r2SCAN+rVV10 predicts that the (110) face of Al5Ni4Ta (space group P4/mmm) (8.0 Å film) (remark: doubtful) has an electronic density of states near the Fermi level (within about 0.2 eV) of 0.582 states/eV per atom.
vdW-DF-cx predicts that NiPd4 (space group I4/mmm) has an electronic density of states near the Fermi level (within about 0.2 eV) of 1.756 states/eV per atom, a spin polarisation near the Fermi level of -36.74 % and a maximum local spin moment of 0.842 μB.
WC gives the (0001) face of W3Ti (space group R-3m) (5.5 Å film) an electronic density of states near the Fermi level (within about 0.2 eV) of 1.155 states/eV per atom.
HISS predicts that VO (space group P4/nmm) has an electronic density of states near the Fermi level (within about 0.2 eV) of 0.436 states/eV per atom and an avg. Fermi velocity v_F of 5.549 10⁵ m/s.
DFT (PBEsol) gives the (110) surface of TiFeIrGa (space group F-43m) (4.2 Å film) an electronic density of states near the Fermi level (within about 0.2 eV) of 0.971 states/eV per atom, a spin polarisation near the Fermi level of -54.86 % and a maximum local spin moment of 1.654 μB.
DFT (PBEsol) gives the (100) face of Sn2Ag2La (space group I4/mmm) (4.5 Å film) (remark: doubtful) an electronic density of states near the Fermi level (within about 0.2 eV) of 0.356 states/eV per atom.
MGGAC predicts that the (10-10) face of Al3In2RhY3 (space group P-62m) (12.3 Å film) has an electronic density of states near the Fermi level (within about 0.2 eV) of 0.645 states/eV per atom.
DFT (PBEsol) gives MnW2Ti (space group F-43m) an electronic density of states near the Fermi level (within about 0.2 eV) of 0.604 states/eV per atom, an avg. Fermi velocity v_F of 4.668 10⁵ m/s, a VRH shear modulus G of 107.6 GPa, an E_Hill of 283.2 GPa, an elastic tensor component C11 of 438.5 GPa and an elastic tensor component C12 of 166.8 GPa.
DFT (r2SCAN) gives the (100) face of Cu2PtMn (space group I4/mmm) (5.5 Å film) an electronic density of states near the Fermi level (within about 0.2 eV) of 0.449 states/eV per atom, a spin polarisation near the Fermi level of -21.61 % and a maximum local spin moment of 4.378 μB.
hybrid DFT (HSE06) gives a (101) slab of Sn2Rh (about 11 Å thick) an electronic density of states near the Fermi level (within about 0.2 eV) of 0.449 states/eV per atom.
DFT (r2SCAN) predicts that a (100) slab of Cu3Pd (about 7 Å thick, with Li for the outermost Cu) has an electronic density of states near the Fermi level (within about 0.2 eV) of 0.369 states/eV per atom.
DFT (LDA) predicts that a (001) film of Ti2As (about 14 Å thick, with Zr for the outermost Ti) has an electronic density of states near the Fermi level (within about 0.2 eV) of 1.009 states/eV per atom.